## baddeleyite-type hafnium oxide, S_O–Sr_Hf center, C1-symmetric defect at the 3-fold O site, q = +2
r²SCAN results
mean distance from S to 2 O neighbours (for the defect's S): 1.653 Å
net spin moment: 0 μB

## alpha-quartz silica (P3221, No. 154), Mg_Si–S_O center, charge state +2, C1 symmetry
HSE06 at r2SCAN's lattice results
mean distance from S to 2 O neighbours (for the defect's S): 1.593 Å